monoclinic ScInAl2O6 [Cm, #8], in the InGaAl2O6 lattice
functional: PBEsol
ε_s: 15.0

PuIn3 [Pm-3m]
functional: PBEsol
remark: not the ground state
volume: 23.9 Å3/atom

trigonal Co7Ni2Cu [P3m1, #156], -3.6% axial strain in the [0001] direction
functional: PBEsol
electronic DOS in a window of about ±0.2 eV centered on the Fermi energy: 0.853 states/eV per atom
spin polarisation in the vicinity of the Fermi level: -61.28 %
largest atomic spin magnetic moment: 1.589 μB
energy relative to the unstrained structure: 16.60 meV per atom
stress along the uniaxial loading direction (positive for tension): -14.25 GPa

triclinic NbCrPt14 [P-1, #2]
functional: HSE12s
electronic DOS in a window of about ±0.4 eV centered on the Fermi energy: 0.680 states/eV per atom
spin polarisation in the vicinity of the Fermi level: 19.52 %
largest atomic spin magnetic moment: 3.538 μB

orthorhombic V2MoS8 [Cmm2, #35]
functional: rev-vdW-DF2
calculated E_gap: 0.00 eV

rhombohedral Pb7S6Se [R-3, #148]
functional: HSE06
calculated lowest direct bandgap: 0.898 eV

tetragonal FePd6Au [P4/mmm, #123], in the FePd6Ni lattice
functional: PBEsol+DMFT
largest long-lived d-shell local moment in the paramagnetic state: 3.003 μB
largest instantaneous d-shell moment m_inst: 3.117 μB

rhombohedral TaTiSi2 [R-3m, #166]
functional: r²SCAN
density: 7.101 g/cm3
average nearest-neighbor distance ⟨d_NN⟩: 2.546 Å
a-axis length: 3.605 Å
c: 17.77 Å
average of the 6 shortest interatomic distances from the Ti site: 2.539 Å